Calculated properties

Task: estimate the RPBE ΔSCF on r²SCAN+rVV10 geometries result for a surface Ir atom (bonded to 9 Ir, and to N and Hf of the adsorbate; 0.2 Å above the adsorbate-free surface's top heavy atom; one of 2 alike) beside the adsorbed product of the step Hf(NMe2)4 → Hf(NMe2)3* + NMe2* on bare (111)-oriented iridium surface (adsorbed at a surface density of 0.98 × 10¹⁴ per cm²) (remark: its lab check passed, but had no case like this; the product may have lower forms).
Answer: Ir 4f7/2 core-electron binding energy (CEBE) from EF on a scale anchored to one measured line 60.62 eV and Ir 4f7/2 chemical shift referenced to the substrate's own Ir 4f7/2 line -0.19 eV